DFT results

## amorphous In-Ga-Zn oxide (In:Ga:Zn = 1:3:2), Ga atom (neighbours O at 1.85, 1.86, 1.88, 1.89 and 2.33 Å; nearest metal Ga at 2.89 Å), defect-free, quenched sample 8
LAK ΔSCF on r²SCAN geometries results
remark: not checked against measurements; a learned potential made the glass
E$_B$(Ga 2p) − ⟨E$_B$(Ga 2p, defect-free film)⟩: -0.06 eV

## glassy Ga$_2$O$_3$, Ga atom (with a share of the trapped electrons; neighbours O at 1.90, 1.91, 1.93 and 2.21 Å; nearest metal Ga at 2.48 Å; 1.76 Å from the defect) at an O vacancy with one H 2.6 Å away (charge -1; as H on metal; the missing O was bonded to 4 Ga; the metals nearest to the vacant site are Ga at 1.5 Å, Ga at 1.8 Å, Ga at 2.3 Å, Ga at 2.3 Å and Ga at 3.3 Å)
r²SCAN ΔSCF results
remark: not checked against measurements; a learned potential made the glass; metals trap two of the electrons; without the cell's charged background, about 0.2 eV higher per unit of positive charge
E$_B$(Ga 2p) − ⟨E$_B$(Ga 2p, defect-free film)⟩: -0.66 eV

## amorphous In-Ga-Zn-O (In:Ga:Zn = 1:2:1), Ga atom (with a share of the trapped electrons; neighbours O at 1.85, 1.88 and 1.89 Å; nearest metal Ga at 2.47 Å; 1.59 Å from the defect) at an O vacancy (charge 0; the missing O was bonded to 1 In and 2 Ga; nearest metals Ga at 1.6 Å, Ga at 1.6 Å, In at 2.9 Å, Ga at 3.1 Å and Zn at 3.1 Å)
r²SCAN ΔSCF results
remark: not checked against measurements; a learned potential made the glass
E$_B$(Ga 2p) − ⟨E$_B$(Ga 2p, defect-free film)⟩: -0.67 eV

## amorphous In-Ga-Zn-O (In:Ga:Zn = 2:1:3), Ga atom (with a share of the trapped electrons; neighbours O at 1.84, 1.87 and 1.90 Å; nearest metal Zn at 2.45 Å; 2.87 Å from the defect) at an O vacancy holding one H (charge -1; as H on metal; the missing O was bonded to 2 In and 2 Zn; nearest metals In at 2.2 Å, In at 2.3 Å, Zn at 2.4 Å, Ga at 2.9 Å and Zn at 3.0 Å)
HSE06 ΔSCF on r²SCAN geometries results
remark: not checked against measurements; a learned potential made the glass; it may ionize in a larger cell; metals trap two of the electrons, and in HSE06 such forms are almost never as stable as charge +1; without the cell's charged background, about 0.2 eV higher per unit of positive charge
E$_B$(Ga 2p) − ⟨E$_B$(Ga 2p, defect-free film)⟩: -1.02 eV

## a-In-Ga-O (cation ratio In:Ga = 1:2), Ga atom (with a share of the trapped electrons; neighbours O at 1.84, 1.92 and 1.93 Å; nearest metal In at 2.60 Å; 3.58 Å from the defect) at interstitial H (charge -1; as a hydroxyl; nearest metals Ga at 2.4 Å, Ga at 2.5 Å, Ga at 2.6 Å, Ga at 2.6 Å and In at 2.8 Å)
HSE06 ΔSCF on r²SCAN geometries results
remark: not checked against measurements; a learned potential made the glass; metals trap two of the electrons, and in HSE06 such forms are almost never as stable as charge +1; includes a lasting rearrangement of the glass; without the cell's charged background, about 0.2 eV higher per unit of positive charge
E$_B$(Ga 2p) − ⟨E$_B$(Ga 2p, defect-free film)⟩: -0.64 eV

## hexagonal gallium nitride, Tc on the Ga site, charge 0, atom: Ga with 4 N at 1.95 to 1.98 Å, 5.0 Å from the defect
PBEsol ΔSCF on r²SCAN geometries results
remark: such values missed their lab check, which had only other elements
ΔBE(Ga 2p) vs. defect-free bulk: 0.08 eV

## amorphous In-Ga-Zn oxide (In:Ga:Zn = 1:4:1), Ga atom (neighbours O at 1.87, 1.88, 1.91, 1.94 and 2.30 Å; nearest metal Zn at 2.98 Å; 2.84 Å from the defect) at interstitial H (charge +1; as a hydroxyl; nearest metals Ga at 2.3 Å, In at 2.5 Å, In at 2.5 Å, Ga at 2.6 Å and Ga at 2.8 Å)
HSE06 ΔSCF on r²SCAN geometries results
remark: not checked against measurements; a learned potential made the glass; without the cell's charged background, about 0.2 eV higher per unit of positive charge
E$_B$(Ga 2p) − ⟨E$_B$(Ga 2p, defect-free film)⟩: 0.49 eV

## amorphous In-Ga oxide (In:Ga = 2:1), Ga atom (neighbours O at 1.81, 1.87, 1.88 and 1.94 Å; nearest metal Ga at 2.89 Å; 2.6 Å from the defect) at an O vacancy (charge +2; the missing O was bonded to 2 In and 1 Ga; nearest metals Ga at 2.6 Å, In at 2.6 Å, In at 2.8 Å, In at 3.2 Å and In at 3.4 Å)
r²SCAN ΔSCF results
remark: not checked against measurements; a learned potential made the glass; includes a lasting rearrangement of the glass; without the cell's charged background, about 0.2 eV higher per unit of positive charge
E$_B$(Ga 2p) − ⟨E$_B$(Ga 2p, defect-free film)⟩: 0.36 eV

## amorphous In-Ga-Zn-O (In:Ga:Zn = 10:1:1), Ga atom (neighbours O at 1.83, 1.85 and 1.87 Å; H at 1.63 Å; nearest metal Ga at 2.98 Å; 1.63 Å from the defect) at an O vacancy holding one H (charge +1; as H on metal; the missing O was bonded to 2 Ga and 1 Zn; nearest metals Ga at 1.8 Å, Zn at 1.9 Å, Ga at 2.8 Å, Ga at 3.2 Å and In at 3.5 Å)
HSE06 ΔSCF on r²SCAN geometries results
remark: not checked against measurements; a learned potential made the glass; without the cell's charged background, about 0.2 eV higher per unit of positive charge
E$_B$(Ga 2p) − ⟨E$_B$(Ga 2p, defect-free film)⟩: -0.02 eV

## amorphous SiO$_2$/amorphous InGaZnO$_4$ heterostructure, Ga atom (bonded to 3 O at 1.85 to 1.94 Å and 2 Zn at 2.74 to 2.79 Å; 1.6 Å from the defect's centre; 2.8 Å into the amorphous InGaZnO4 from the interface) at an O vacancy (charge 0; 2.2 Å into the amorphous InGaZnO4 from the interface) in a stack
HSE06 ΔSCF results
remark: atoms' shifts narrowly missed their lab check; one small model of the interface
ΔE$_B$(Ga 2p) relative to the same atom in the defect-free system: 0.02 eV

## amorphous In-Ga-Zn-O (In:Ga:Zn = 3:1:2), Ga atom (with a share of the trapped electrons; neighbours O at 1.87, 1.88 and 1.91 Å; nearest metal In at 2.73 Å; 2.6 Å from the defect) at interstitial H (charge -1; as a hydroxyl; nearest metals Ga at 2.6 Å, In at 2.7 Å, In at 2.7 Å, Zn at 2.8 Å and Zn at 2.8 Å)
LAK ΔSCF on r²SCAN geometries results
remark: not checked against measurements; a learned potential made the glass; metals trap two of the electrons, and in HSE06 such forms are almost never as stable as charge +1; includes a lasting rearrangement of the glass; without the cell's charged background, about 0.2 eV higher per unit of positive charge
E$_B$(Ga 2p) − ⟨E$_B$(Ga 2p, defect-free film)⟩: -0.29 eV

## amorphous In-Ga-Zn oxide (In:Ga:Zn = 2:3:1), Ga atom (with a share of the trapped electrons; neighbours O at 1.93, 1.95 and 1.99 Å; nearest metal Zn at 2.51 Å; 1.77 Å from the defect) at an O vacancy with one H 3.9 Å away (charge -1; as H on metal; the missing O was bonded to 1 In, 2 Ga and 1 Zn; the metals nearest to the vacant site are Zn at 1.5 Å, Ga at 1.8 Å, Ga at 2.1 Å, Zn at 2.6 Å and In at 3.6 Å)
HSE06 ΔSCF on r²SCAN geometries results
remark: not checked against measurements; a learned potential made the glass; metals trap two of the electrons, and in HSE06 such forms are almost never as stable as charge +1; without the cell's charged background, about 0.2 eV higher per unit of positive charge
E$_B$(Ga 2p) − ⟨E$_B$(Ga 2p, defect-free film)⟩: -1.07 eV

## amorphous In-Ga-Zn oxide (In:Ga:Zn = 1:1:2), Ga atom (with a share of the trapped electrons; neighbours O at 1.91, 1.94 and 1.94 Å; nearest metal Ga at 2.44 Å; 1.54 Å from the defect) at an O vacancy holding one H (charge -1; as H on metal; the missing O was bonded to 2 Ga and 1 Zn; nearest metals Ga at 1.5 Å, Ga at 1.7 Å, Zn at 2.1 Å, Zn at 3.2 Å and Zn at 3.4 Å)
HSE06 ΔSCF on r²SCAN geometries results
remark: not checked against measurements; a learned potential made the glass; metals trap two of the electrons, and in HSE06 such forms are almost never as stable as charge +1; without the cell's charged background, about 0.2 eV higher per unit of positive charge
E$_B$(Ga 2p) − ⟨E$_B$(Ga 2p, defect-free film)⟩: -0.54 eV

## Al$_{0.25}$Ga$_{0.75}$N with SiO$_2$ films on its polar faces, Ga atom (bonded to 3 N at 1.93 to 2.00 Å and 1 O at 2.10 Å; 0.0 Å from the defect's centre; 0.7 Å into the Al0.25Ga0.75N from the interface at the metal face (0001) of Al0.25Ga0.75N) at a Ga dangling bond (backed by three N) (charge +1; 0.7 Å into the Al0.25Ga0.75N from the interface at the metal face (0001) of Al0.25Ga0.75N) in a stack
HSE06 ΔSCF results
remark: atoms' shifts narrowly missed their lab check; one small model of the interface
Ga 2p binding energy minus its average over interior sites of the Al$_{0.25}$Ga$_{0.75}$N without the defect: 1.31 eV

## amorphous Ga-Zn oxide (Ga:Zn = 2:1), Ga atom (with a share of the trapped electrons; neighbours O at 1.89, 1.94 and 1.99 Å; nearest metal Ga at 2.44 Å; 3.18 Å from the defect) at interstitial H (charge -1; as a hydroxyl; nearest metals Ga at 2.4 Å, Zn at 2.5 Å, Zn at 2.7 Å, Ga at 3.2 Å and Ga at 3.2 Å)
LAK ΔSCF on r²SCAN geometries results
remark: not checked against measurements; a learned potential made the glass; metals trap two of the electrons; without the cell's charged background, about 0.2 eV higher per unit of positive charge
E$_B$(Ga 2p) − ⟨E$_B$(Ga 2p, defect-free film)⟩: -0.26 eV

## amorphous In-Ga oxide (In:Ga = 1:5), Ga atom (with a share of the trapped electrons; neighbours O at 1.89, 1.95 and 1.98 Å; nearest metal Ga at 2.59 Å; 1.41 Å from the defect) at an O vacancy (charge 0; the missing O was bonded to 3 Ga; nearest metals Ga at 1.4 Å, Ga at 1.6 Å, Ga at 2.8 Å, Ga at 3.2 Å and Ga at 3.4 Å)
HSE06 ΔSCF on r²SCAN geometries results
remark: not checked against measurements; a learned potential made the glass
E$_B$(Ga 2p) − ⟨E$_B$(Ga 2p, defect-free film)⟩: -0.11 eV